DFT results

1. alpha-quartz silica, pair made of Al on the Si site and S on the O site, C1-symmetric defect with net charge +2: PBEsol at r²SCAN's lattice ⟨d(Al–O)⟩ over 2 O neighbors of the defect Al 1.695 Å